{"compound": "gaseous TiF4(py)", "system": "name: tetrafluoro(pyridine)titanium", "method": "G0W0@ωB97X-D3(BJ)//ωB97X-D3(BJ)", "remark": "not checked against measurements", "binding energy of occupied level 7 (counted from the highest, with levels of like energy grouped) [eV]": 14.7, "binding energy of occupied level 8 (counted from the highest, with levels of like energy grouped) [eV]": 14.8, "binding energy of occupied level 9 (counted from the highest, with levels of like energy grouped) [eV]": 15.1, "binding energy of occupied level 10 (counted from the highest, with levels of like energy grouped) [eV]": 15.3, "binding energy of occupied level 11 (counted from the highest, with levels of like energy grouped) [eV]": 15.7, "binding energy of occupied level 12 (counted from the highest, with levels of like energy grouped) [eV]": 15.7}
{"compound": "gaseous MoCl3", "system": "name: molybdenum trichloride", "method": "G0W0@ωB97X-D3(BJ)//ωB97X-D3(BJ)", "remark": "not checked against measurements", "binding energy of occupied level 7 (counted from the highest, with levels of like energy grouped) [eV]": 13.7, "binding energy of occupied level 8 (counted from the highest, with levels of like energy grouped) [eV]": 14.0, "binding energy of occupied level 9 (counted from the highest, with levels of like energy grouped) [eV]": 14.1, "binding energy of occupied level 10 (counted from the highest, with levels of like energy grouped) [eV]": 25.1}